Simulation summary

Compound & Case & Theory & Remark & Shortest bond length Ru-H [Å] & Longest bond length Ru-H [Å] & Shortest bond length Ru-Ru [Å] & Longest bond length Ru-Ru [Å] & Bond length Ru-C (to the adsorbate) [Å] \\
\hline
1 ML H(fcc)/Ru(0001) & surface Ru atom (bonded to 2 H and 9 Ru, and to C of the adsorbate; 0.1 Å above the adsorbate-free surface's top heavy atom) beside reacted 3-hexyne (turned into C6H11 (with H from the slab, on H and Ru)), surface coverage 0.99 nm⁻² & r²SCAN+rVV10 & other products may be lower & 1.82 & 1.84 & 2.60 & 2.78 & 2.17 \\